DFT results

Mn₅O₂₄P₆Sn [P1] / r2SCAN+U / me* 5.00 m_e
C₂CaHgO₆ [R-3] / DFT-r2SCAN / me* 0.96 m_e
H₅Li₇O [Cmcm] / DFT-r2SCAN / me* 0.73 m_e
Cr₃GaLi₄O₈ [P2/m] / r2SCAN+U / me* 4.50 m_e
Cs2NaMg2H7 [I4/mmm] / r2SCAN+rVV10 / me* 0.70 m_e
CaZrN2 [R-3m] / DFT-r2SCAN / me* 0.32 m_e
Ba(O2)F [Cm] / DFT-r2SCAN / me* 3.20 m_e
CoPV [Pnma] / DFT-HSE06 / me* 1.20 m_e
AlH3 [Cmcm] / DFT-r2SCAN / me* 0.58 m_e
BaCaSe₃Zn [Cmcm] / r2SCAN+rVV10 / me* 0.44 m_e
CsCuS₃Zr [Cmcm] / DFT-r2SCAN / me* 0.91 m_e
Cs₂Li₂PuTe₄ [C2/m] / r2SCAN+rVV10 / me* 6.50 m_e
Zn(NH3)2(NH2)Br [P21/c] / r2SCAN+rVV10 / me* 0.41 m_e
O₁₂Sr₃V₅ [I4₁/acd] / r2SCAN+U / me* 21.00 m_e
K4AuICl2 [P2/m] / r2SCAN+rVV10 / me* 0.61 m_e
Mg6ZrO8 [Fm-3m] / DFT-r2SCAN / me* 0.39 m_e
LaBiGeO5 [Pbca] / DFT-r2SCAN / me* 0.59 m_e
Al₄CdSSb₄ [R3m] / r2SCAN+rVV10 / me* 0.21 m_e
MoNi₃O₁₀Te₂ [P2₁2₁2₁] / r2SCAN+U / me* 15.00 m_e
SrPbCdO4 [P2/m] / DFT-r2SCAN / me* 0.29 m_e
TaNbVO6 [P-31c] / r2SCAN+U / me* 1.60 m_e
CrMo₂Si₆ [C222] / DFT-r2SCAN / me* 0.63 m_e
CrGd₂O₇Sb [Imma] / r2SCAN+U / me* 0.70 m_e
NaPS₄Sr [P2₁/m] / r2SCAN+rVV10 / me* 0.82 m_e